## As$_7$Ga$_5$In$_2$ (Cm), Cm order with 48% unlike pairs
PET-MAD-S 1.6 (machine-learned potential) results
lowest ω$_{opt}$(Γ) (< 0 if imaginary): 49.67 cm⁻¹

## ordered Sr$_{0.5}$Ba$_{0.5}$TiO$_3$ (Fm$\bar{3}$m)
LDA results
remark: doubtful: it includes the strain energy of another functional's geometry
formation energy: -3.5 eV per atom

## Hf$_2$N$_6$NbZr$_3$ (P3m1), +3.6% shear strain between [1-100] and [0001]
PBE results
computed VBM–CBM gap: 0.0 eV

## NbNiSi (F-43m)
PBEsol results
mean atomic volume: 15 Å³ per atom